Calculated properties

Ni₂Al₃ (P3̄m1, No. 164), D5₁₃ structure, (101̄1)[1̄21̄0] shear, all other stress components relaxed | r2SCAN (remark: the indices depend on the axes' setting, which may be turned 180° about c from the usual one) | true shear stress at a shear strain of 1.4%: 1.35 GPa | true shear stress at a shear strain of 3.5%: 3.35 GPa | true shear stress at a shear strain of 7%: 6.57 GPa | true shear stress at a shear strain of 10.5%: 9.62 GPa | true shear stress at a shear strain of 14%: 12.3 GPa | true shear stress at a shear strain of 17.5%: 14.6 GPa
reaction Ni(EtCp)2* → Ni(EtCp)* + (EtCp)* on Ni/Si-terminated NiSi(111) precovered with 5.2 Cl per nm², slab area 1.54 × 10⁻¹⁴ cm² per cell | r²SCAN+rVV10//rev-vdW-DF2 (remark: the same calculation in rev-vdW-DF2 missed its lab check on clean surfaces' barriers; the layer rearranges into a higher form than its reference, and a lower one may exist; the search may have missed a lower arrangement of the layer; a lower path may have been missed; any barrier to entering the layer is left out; DFT didn't follow the whole path; the saddle is mainly another motion than the bond's breaking) | transition-state energy referenced to the vapour-phase reactant: -0.28 eV
one Ca atom on suspended single-layer 1H-WSe₂ with two adjacent Se2 double vacancies, each an empty column | RPBE on r²SCAN+rVV10 geometries (remark: not checked against measurements; an electronic state is unsure; the highest hop lies on one face, not in the crossing; assumes that the spin changes freely; leaving the opening costs more) | Eb for penetration through the sheet, from the landing site: 2.01 eV
Ge-I, substitutional Bi adjacent to substitutional C, at the measured lattice, charge +1, C3v symmetry, local vibrational mode: the highest of 2, 2-fold degenerate | RPBE | harmonic vibrational frequency (64-site supercell, single k-point): 544 cm-1
MoSi₂ (I4/mmm, No. 139), decohesion at a (001) layer of vanadium atoms substituting for molybdenum, C11b structure, V sheet of 2.44 nm⁻² or 1 per 4 primitive surface cells, uncharged cell, fracture plane between atomic layers spaced 1.33 Å, Si outermost on each face | r2SCAN (remark: not checked against measurements) | change in relaxed work of separation per V atom (bulk-to-surface segregation energy, negative if embrittling): -0.21 eV | relative change in relaxed work of separation with respect to the pure crystal: -1.7 % | energy per unit cross-sectional area to cleave into two relaxed surfaces: 4.84 J/m2
m-HfO₂, Al incorporated on the Hf sublattice adjacent to Li at an interstitial site, charge 0, atom: Al with 5 O at 1.82 to 2.01 Å and 1 Li at 2.37 Å, part of the defect | PBEsol ΔSCF on r²SCAN geometries (remark: such values missed their lab check, which had only other elements) | Al 2p core-level shift with respect to Al_Hf in the -1 charge state: 0.07 eV
wurtzite BeO, B incorporated on the Be sublattice adjacent to a Be vacancy defect, ground-state configuration in each charge state | r2SCAN (remark: its two charges lie on unlike sites or axes; not checked against measurements) | ε(0/+) − Ev: 0.58 eV | pressure coefficient of the (+1/0) transition level relative to the valence band maximum: 0 meV/GPa | linear pressure coefficient of E_CBM − ε(+1/0): 50 meV/GPa
Si4O5N2 on Si(001), Si atom (bonded to 2 O at 1.62 to 1.63 Å and 2 Si at 2.37 to 2.42 Å; bonded to the added O; 0.9 Å into the Si from the interface) at a regular Si-Si bond with added O (charge 0; 0.9 Å into the Si from the interface) in a stack | HSE06 ΔSCF (remark: atoms' shifts narrowly missed their lab check; one small model of the interface; the frozen core made Si's shifts 12% too large in test molecules) | Si 2p binding energy shift with respect to the same atom without the defect: 0.59 eV